Formula & Symmetry & Case & Functional & Remark & Base-10 logarithm of the number of vacancies per host atom needed to bind half of the oxygen atoms at 100 °C & Base-10 logarithm of the number of vacancies per host atom needed to bind half of the oxygen atoms at 400 °C & Base-10 logarithm of the number of vacancies per host atom needed to bind half of the oxygen atoms at 800 °C \\
\hline
Pt & Fm-3m & O trapped at a vacancy & r2SCAN+rVV10 on rescaled r2SCAN geometries & not checked against measurements; run without spin, though r2SCAN would give the crystal moments & -15.2 & -8.8 & -5.8 \\
Ru & P6_3/mmc & O trapped at a vacancy & r²SCAN & not checked against measurements & -35.1 & -19.6 & -12.5 \\